{"formula": "amorphous SiO2 with 4.1 OH per nm²", "case": "reaction O-[C4H12NSi]* + Ru(acac)3 → O-Ru(acac)2* + [C4H12NSi]acac (Ru(acac)3 = tris(acetylacetonato)ruthenium) at a full inhibitor layer of bis(dimethylamino)dimethylsilane (bound by SiMe2(NMe2)2 + H* → SiC4H12N* + C2H7N; 2.1 per nm²), less one molecule per cell,, 1.45 nm² cell", "xc": "r²SCAN+rVV10", "remark": "one patch of a glass that a learned potential made; the reference layer relaxed to a lower form; the slab has a lower form", "reacting Si-O distance at the transition state (shorter of two) [Å]": 1.84, "reacting Si-O distance at the transition state (longer of two) [Å]": 1.89, "reacting Ru-O distance at the transition state (shortest of 3) [Å]": 2.01, "reacting Ru-O distance at the transition state (longest of 3) [Å]": 2.94}
{"formula": "Si(100)-(2×1):OH,H (one pair per dimer, OH confined to one side of the dimer row)", "case": "reaction O-[C3H9Si]* + MoO2Cl2 → O-MoOCl2(O[C3H9Si])* at a full inhibitor layer of (dimethylamino)trimethylsilane (bound by SiMe3(NMe2) + H* → SiC3H9* + C2H7N; 3.4 per nm²), less one molecule per cell,, 1.18 nm² periodic slab model", "xc": "r²SCAN+rVV10", "reacting Si-O distance at the transition state (shorter of two) [Å]": 1.95, "reacting Si-O distance at the transition state (longer of two) [Å]": 2.02, "reacting Mo-O distance at the transition state [Å]": 2.14}
{"formula": "amorphous Al2O3 with 7.2 OH per nm²", "case": "reaction O-[C4H12NSi]* + MoO2Br2 → O-MoOBr2(O[C4H12NSi])* at a full inhibitor layer of bis(dimethylamino)dimethylsilane (bound by SiMe2(NMe2)2 + H* → SiC4H12N* + C2H7N; 1.8 per nm²), less one molecule per cell,, 1.11 nm² cell", "xc": "r²SCAN+rVV10", "remark": "an unconfirmed saddle; one patch of a glass that a learned potential made; other bonds change too; the slab has a lower form", "reacting Si-O distance at the transition state (shorter of two) [Å]": 1.79, "reacting Si-O distance at the transition state (longer of two) [Å]": 1.94, "reacting Mo-O distance at the transition state [Å]": 2.00}